First-principles data

We ran HSE06+D3(BJ) on triclinic Sc₂Si₄O₁₁ (P-1) (-1.6% uniaxial strain along [100]) and found that its theoretical band gap is 5.96 eV.